DFT results

At the r2SCAN+SOC level, n-type carriers in ordered BeSiAs1.5P0.5 in C2 shows a S (900 K, doping 1e+18 cm⁻³) of -632 μV K⁻¹, a S (900 K, doping 1e+19 cm⁻³) of -439 μV K⁻¹, a S (900 K, doping 1e+20 cm⁻³) of -252 μV K⁻¹ and a S (900 K, doping 1e+21 cm⁻³) of -106 μV K⁻¹.
At the r2SCAN level, AsPO5 in P212121 shows an ε_inf of 3.08, an ε_ion of 4.80, a refractive index of 1.76, a linear birefringence of 0.057, a normal-incidence reflectivity from ε∞ of 0.075 and an electronic contribution to the polarizability of 7.71 Å³ per formula unit.